- 4H-SiC (P63mc), P on Si's site next to a vacancy of Si, 4H polytype, charge -1, spin 1, on the hexagonal site of Si and the quasi-cubic site of Si, about Cs symmetry, nucleus: C with 3 Si at 1.82 Å, 3.32 Å from the atom with the most spin: PBEsol on HSE06 geometries carbon-13 contact hyperfine coupling 48.3 MHz, b(¹³C) (where A∥ = a + 2b) 16.8 MHz, net spin within the atom's Voronoi cell 0.398 electrons